First-principles data

With r2SCAN+rVV10, we obtain for the band of the skeletal bend at Hf bonded to seven O (mixed with the Mo-C stretch of C bonded to Mo and O; one mode per cell) at the reacting site after the step Mo(CO)6 → Mo(CO)5* + CO on HfO2(-111) (monoclinic, hydroxylated, terminal OH 2.3/nm², bridging OH 2.3/nm²) (computational cell 1.3 nm² in area) (remark: the product may have lower forms) a weight of the assigned motion in the band of 26 %.

Calculations on HF attack on Si(OH)F2-CH2SiH3 (a cluster representing SiC or SiCO) in water leading to Si–C cleavage (associative pathway, 3 additional explicit waters, etchant concentration 1 mol/L) with LC-ωPBE-D3(BJ)/SMD//B3LYP-D4 (remark: this method missed its lab check) yield a G_rel of the reactant complex (RC) at 25 °C, with the infinitely separated reactants set to zero of 20.0 kJ/mol, a relative Gibbs free energy of TS1 (Si-F bond forming and 2 H transfers, 25 °C, separated reactants set to zero) of 51.4 kJ/mol, a ΔG of the adduct intermediate with respect to the separate reactants at 25 °C of 24.4 kJ/mol, a Gibbs free energy of TS2 (Si–C bond cleavage with H transfer) relative to the separated reactants at 25 °C of 147.6 kJ/mol and a Gibbs free energy of the product complex relative to the separated reactants at 25 °C of -50.8 kJ/mol.

With rev-vdW-DF2//r2SCAN+rVV10, we obtain for the etch step *PtF + *F → PtF2(g) (the Pt is an adatom, and takes F from the terrace) on Pt(111) with a terrace F density of 0.9 per nm² (periodic surface cell, 1.07 nm² in area) (remark: not checked against measurements; its electronic state is in doubt; the open-shell product is less sure) a reaction energy to the separated products of 2.66 eV and a negative of the adsorption energy of the gaseous product in its most stable adsorbed form found of 2.65 eV.

With BEEF-vdW on rescaled rev-vdW-DF2 geometries, we obtain for one Al atom replacing one Si atom 2.5 Å under the Si-terminated (112) face of MoSi2 in its tetragonal form (remark: the same calculation in rev-vdW-DF2 missed its lab check on pure metals) a substitution energy E_sub (Al on the Si site, elemental solid reference states) of 0.19 eV and a ΔE_seg (this site minus the equivalent site at 4.4 Å depth) of 0.02 eV.

Calculations on gaseous VO2(OH) (name: hydroxodioxovanadium) with CCSD(T)//ωB97X-D3(BJ) (remark: not checked against measurements) yield an adiabatic IP of 10.77 eV, a vertical electron affinity of 1.92 eV and an electron affinity (adiabatic) of 2.34 eV.

With RPBE + a wind-force scattering model, we obtain for a single Al self-diffusion hop by the vacancy mechanism in Mo3Al8 (C2/m, no. 12) (Al(4i) → equivalent Al site, each with nearest neighbor Al at 2.65 Å, jump distance 2.65 Å, fractional displacement (-0.04, -0.5, 0.18), cell angle β = 101°) (remark: the same calculation in r2SCAN missed its lab check; the scattering model may not suit this case; may be far off, as the crystal has few carriers; the calculated sign isn't robust; its sign is often wrong in transition metals) a wind effective valence times resistivity, K, with the current parallel to the atomic jump (negative sign for a wind force along the electron flow) of -413 micro-ohm cm.

Calculations on the gas-phase reaction Hf(tBu)(OMe)3 → HfH(OMe)3 + Me2C=CH2 with r2SCAN-D4//PBE0-D3(BJ) (remark: not checked against measurements) yield a one-step enthalpic barrier at 298 K of 139.2 kJ/mol.

Calculations on nitrogen vacancy near the interface of silicon (001) with Si2N2O (1.7 Å from interface 2 on the amorphous Si2N2O side, bonded to 3 Si atoms, E_F at the valence-band top of Si, relative to molecular N2) with r2SCAN (remark: one site in one model; not checked against measurements) yield a defect formation energy E_f for q = 0 of 3.51 eV and a defect formation energy E_f for q = -1 of 4.38 eV.

Calculations on H3O⁺-assisted Si–O bond scission of Si(OH)3-OH by aqueous H3PO4 (3 additional explicit water molecules, 1 M preassociated etchant, associative pathway) with PBE0-D3(BJ)/SMD//B3LYP-D4 (remark: this method missed its lab check; in ωB97M-V/SMD it lies below a neighboring minimum, so is no barrier from that side) yield a ΔG of TS1 for Si-O bond formation at 25 °C with respect to the separate reactants of 43.9 kJ/mol.

With scalar-relativistic r2SCAN, we obtain for a two-atom system of uncharged H and Sc in free space (lowest electronic state found, unrestricted calculation) a N↑ − N↓ at 0.25 Å separation of 2, a N↑ − N↓ at 0.3 Å separation of 2, a N↑ − N↓ at 0.35 Å separation of 2, a N↑ − N↓ at 0.4 Å separation of 0.00, a N↑ − N↓ at 0.45 Å separation of 0.00 and a N↑ − N↓ at 0.5 Å separation of 0.00.

With PBEsol, we obtain for pseudomorphic Nb on Ir(111) (remark: the same calculation in r2SCAN+rVV10 missed its lab check on wetting; the program warned about an electronic state) a monolayer binding energy per adatom, relative to atoms in vacuum, for the first ML (> 0 if bound) of 7.87 eV.

With LAK on r2SCAN geometries, we obtain for an In atom (bonded to 5 O; 2.96 Å from the defect) at an O vacancy (charge 0; the missing O was bonded to 3 In; nearest metals In at 1.3 Å, In at 2.2 Å, In at 3.0 Å, Zn at 3.3 Å and In at 3.3 Å) in amorphous In-Ga-Zn-O (In:Ga:Zn = 5:1:6) (remark: such values missed their lab check, which had only other elements; a learned potential made the glass; includes a lasting rearrangement of the glass) a ¹¹⁵In quadrupolar coupling constant C_Q of 211 MHz.

Calculations on gaseous PtOBr⁻ (triplet, anion of: bromooxoplatinum) with r2SCAN-D4//ωB97X-D3(BJ) (remark: the singlet is spin-contaminated, so the true gap is probably about twice this) yield a relative electronic energy of the singlet (triplet = 0) of 0.30 eV.

With HSE06, we obtain for a Mg vacancy adjacent to B incorporated on the Mg sublattice in MgO (lowest-energy configuration for each charge state) (remark: not checked against measurements) a relaxation volume ΔV_rel of the 0 charge state of 1.5 Å3.

With r2SCAN-D4//ωB97X-D3(BJ), we obtain for the gas-phase dissociative ionization e⁻ + SbH2(SiMe3) → SbH(SiMe3)⁺ (rearranged) + H + 2 e⁻ (remark: not checked against measurements) an E_th (thermochemical, 0 K) of 10.25 eV.

Calculations on GeH4 adsorbate on the (101) surface of α-cristobalite SiO2 bearing 2.4 Me3SiO– and 2.4 OH groups per nm² (coverage 0.61 × 10¹⁴ cm⁻², molecular state) with RPBE-D3//r2SCAN+rVV10 (remark: not checked against measurements; one of several forms of this termination) yield an adsorption energy E_ads (negative = exothermic) of -0.24 eV.